| formula | case | theory | remark | result |
|---|---|---|---|---|
| Hf$_{0.5}$Zr$_{0.5}$O$_{2}$ in the tetragonal P42/nmc structure with Ga replacing 6.25% of the cations, charge-balanced by vacancies on 1.56% of the O sites | coherent with the (111) plane of the polar phase at +3% biaxial strain, in its own most stable orientation, one SQS supercell (Hf$_{15}$Zr$_{15}$Ga$_{2}$O$_{63}$) | r2SCAN+rVV10 | this method missed its lab check; the tetragonal cell is distorted, and is tetragonal only on average | one third of the trace of the static dielectric tensor at fixed strain 41.6; out-of-plane static dielectric constant (constant strain, fourfold axis ~55° from the surface normal) 32.0; smallest eigenvalue of the static ε$_{r}$ tensor at zero strain change 18.6; middle eigenvalue of the static dielectric tensor at fixed strain 35.6; largest eigenvalue of the static dielectric tensor at fixed strain 70.6 |
| strontium-doped ZrO$_{2}$, monoclinic P21/c polymorph, 3.12% cation-site substitution, 1.56% of O sites vacant as compensation | coherent with the (001) plane of the polar phase at -3% biaxial strain, in its own most stable orientation, one SQS supercell (Zr$_{31}$SrO$_{63}$) | r2SCAN+rVV10 | not checked against measurements | one third of the trace of the static dielectric tensor at fixed strain 18.8; out-of-plane static dielectric constant (constant strain, long axis parallel to the film normal, twofold axis perpendicular to it) 16.5; average ion-clamped dielectric constant ε$_{∞}$ 4.88; smallest eigenvalue of the static ε$_{r}$ tensor at zero strain change 16.2; middle eigenvalue of the static dielectric tensor at fixed strain 19.6; largest eigenvalue of the static dielectric tensor at fixed strain 20.6 |
| ZrO$_{2}$ in the tetragonal P42/nmc structure with Sc replacing 18.8% of the cations, charge-balanced by vacancies on 4.69% of the O sites | zero stress, one Zr$_{26}$Sc$_{6}$O$_{61}$ special quasirandom structure (SQS) | r2SCAN+rVV10 | this method missed its lab check | one third of the trace of the static dielectric tensor at fixed strain 29.4; smallest eigenvalue of the static ε$_{r}$ tensor at zero strain change 24.0; middle eigenvalue of the static dielectric tensor at fixed strain 30.6; largest eigenvalue of the static dielectric tensor at fixed strain 33.6 |
| a (110) superlattice of rutile TiO2 and SnO2 | 2 and 1 cation planes in turn, stress-free, space group P2/m, the ideal rutile cell's axes a ≤ b, single domain at 0 K and fixed strain | LDA | the same calculation in r2SCAN+rVV10 missed its lab check; the rutile cell can't hold a distortion that may lower it; undoped rutile TiO2 comes out much too soft | isotropic average of the static dielectric tensor 161; out-of-plane ε$_{s}$ 34.2; static dielectric constant along a 31.5; zero-frequency dielectric constant for E ∥ b 29.7; static dielectric tensor component ε$_{cc}$ 420 |
| Si-substituted ZrO$_{2}$ with the tetragonal P42/nmc structure and an Si cation fraction of 6.25% | coherent with the (111) plane of the polar phase at -1% biaxial strain, in its own most stable orientation, one SQS supercell (Zr$_{30}$Si$_{2}$O$_{64}$) | r²SCAN | the same calculation in r2SCAN+rVV10 missed its lab check; the tetragonal cell is distorted, and is tetragonal only on average; functionals disagree widely | one third of the trace of the static dielectric tensor at fixed strain 98.9; out-of-plane static dielectric constant (constant strain, fourfold axis ~55° from the surface normal) 131.7; smallest eigenvalue of the static ε$_{r}$ tensor at zero strain change 19.6; middle eigenvalue of the static dielectric tensor at fixed strain 48.5; largest eigenvalue of the static dielectric tensor at fixed strain 228.5 |
| t-HfO$_{2}$ (P42/nmc) with 9.38% N on the anion sites and 4.69% compensating O vacancies (per O site) | relaxed lattice, Hf$_{32}$O$_{55}$N$_{6}$ simulation cell | LDA | the same calculation in r2SCAN+rVV10 missed its lab check; the cell is held, and may deform if free; functionals disagree widely | one third of the trace of the static dielectric tensor at fixed strain 42.3; smallest eigenvalue of the static ε$_{r}$ tensor at zero strain change 26.6; middle eigenvalue of the static dielectric tensor at fixed strain 41.0; largest eigenvalue of the static dielectric tensor at fixed strain 59.5 |
| ZrO$_{2}$:Gd (Pca2₁, 12.5% cation-site substitution, 3.12% of O sites vacant for charge balance) | (111) layer biaxially strained by 0%, one Zr$_{28}$Gd$_{4}$O$_{62}$ quasirandom cell, no configurational averaging | LDA | not checked against measurements; a more distorted form of the stress-free polar phase is lower | one third of the trace of the static dielectric tensor at fixed strain 32.0; film k value (static, out-of-plane, fixed strain) 29.1; average ion-clamped dielectric constant ε$_{∞}$ 5.30; static dielectric constant along the long a axis at fixed strain 20.9; low-frequency dielectric constant along [010], clamped cell 27.2; κ along the polar axis c (static, fixed strain) 47.9 |
| P21/c ZrO$_{2}$ with 3.12% of the cations replaced by Ba and 6.25% by Nb | zero stress, one Zr$_{29}$Nb$_{2}$BaO$_{64}$ special quasirandom structure (SQS) | r2SCAN+rVV10 | - | one third of the trace of the static dielectric tensor at fixed strain 21.6; smallest eigenvalue of the static ε$_{r}$ tensor at zero strain change 17.1; middle eigenvalue of the static dielectric tensor at fixed strain 23.0; largest eigenvalue of the static dielectric tensor at fixed strain 24.6 |
| polar orthorhombic (Pca21) HfO2 with Zr on 25% of the cation sites, with the dopants filling adjacent cation planes in turn, normal to the polar phase's b axis | stress-free, Hf24Zr8O64 cell | r²SCAN | - | one third of the trace of the static dielectric tensor at fixed strain 22.6; static dielectric constant along the long a axis at fixed strain 19.9; low-frequency dielectric constant along [010], clamped cell 24.7; κ along the polar axis c (static, fixed strain) 23.3 |
| monoclinic (P21/c) ZrO2 with Al on 6.25% of the cation sites, Ga on 6.25% of the cation sites and compensating vacancies on 3.12% of the O sites | stress-free, one quasi-random Zr28Al2Ga2O62 cell | LDA | - | one third of the trace of the static dielectric tensor at fixed strain 18.5; smallest eigenvalue of the static ε$_{r}$ tensor at zero strain change 16.2; middle eigenvalue of the static dielectric tensor at fixed strain 18.9; largest eigenvalue of the static dielectric tensor at fixed strain 20.5 |
| In/Ta co-doped tetragonal HfO$_{2}$ (P42/nmc) with 6.25% In and 6.25% Ta on the cation sites | zero stress, one Hf$_{28}$In$_{2}$Ta$_{2}$O$_{64}$ special quasirandom structure (SQS) | r2SCAN+rVV10 | this method missed its lab check; the tetragonal cell is distorted, and is tetragonal only on average | one third of the trace of the static dielectric tensor at fixed strain 54.5; smallest eigenvalue of the static ε$_{r}$ tensor at zero strain change 17.9; middle eigenvalue of the static dielectric tensor at fixed strain 61.6; largest eigenvalue of the static dielectric tensor at fixed strain 83.8 |
| monoclinic P21/c phase of HfO$_{2}$ with 3.12% of the O atoms removed for charge compensation and 6.25% of the cations replaced by Sr, layer by layer, in adjacent cation planes normal to the b axis of the ferroelectric phase | relaxed lattice, Hf$_{30}$Sr$_{2}$O$_{62}$ simulation cell | r²SCAN | - | one third of the trace of the static dielectric tensor at fixed strain 17.4; smallest eigenvalue of the static ε$_{r}$ tensor at zero strain change 14.5; middle eigenvalue of the static dielectric tensor at fixed strain 18.1; largest eigenvalue of the static dielectric tensor at fixed strain 19.6 |